Simulation summary

RuBiO4 (P21/c) by MACE-MPA-0 (machine-learned potential) -> lowest optical phonon at the zone centre (negative if imaginary) 37.80 cm⁻¹
Mg₂LaZn₂Sn₂, (112̄0)-oriented slab, film thickness ~9 Å, plane indexed on the ordered lattice by DFT-PBEsol -> work function 3.89 eV
TiNb (P4/mmm, tetragonal), (1 1 0) face, film thickness 12.1 Å by DFT-HSE06 (remark: doubtful: it includes the strain energy of another functional's geometry) -> surface energy 2.21 J/m²
SrTe₃ (P4̄2₁m, tetragonal) by PET-OMat-S (machine-learned potential) -> formation energy -0.79 eV per atom
Zr₆N₂O (Pnnm, orthorhombic), (0 0 1) face, film thickness 9.7 Å by HISS -> calculated band gap 0.00 eV
Ba₂Zn₂AsSbF₂ (P4mm, tetragonal), neutral vacant Zn site (VZn), 32 atoms/cell by DFT-HSE06 -> calculated widest gap near the Fermi level 0.708 eV, calculated gap between filled and empty levels 0.000 eV
Y2ZnSn (P21/m), (010) surface, 4.2 Å film by DFT-r2SCAN -> work function 3.11 eV
ordered CaS₀.₈Se₀.₂ (C2/m, monoclinic), (0 1 0) face, film thickness 6.0 Å by DFT-PBEsol -> calculated smallest direct gap 1.373 eV
AuCuInSn3 (P3m1), neutral Au vacancy (next to 1 Au, 1 Cu and 6 Sn), 36-atom cell, from the pure elements by r²SCAN+SOC (remark: doubtful: it includes the strain energy of another functional's geometry) -> formation energy 0.60 eV
InBiTe₂ (R3̄m, rhombohedral), (112̄0) face, film thickness 9.0 Å by DFT-r2SCAN -> mean distance to the nearest neighbour 3.015 Å, distance between the film's outermost nuclei 6.815 Å, shortest distance between two atoms 2.953 Å
ordered In₀.₈₇₅Ga₀.₁₂₅As (I4̄m2, tetragonal), substitutional Sn on the In site (SnIn) (site 3 of 3), substitution level 1/14 by DFT-HSE06 -> calculated widest gap near the Fermi level 0.247 eV, calculated gap between filled and empty levels 0.000 eV
Co₂PtAl₃ (P4/mmm, tetragonal), (1 1 0) face, film thickness 7.9 Å by DFT-r2SCAN (remark: doubtful: the reference from which the result counts may be unsound) -> surface energy 1.93 J/m²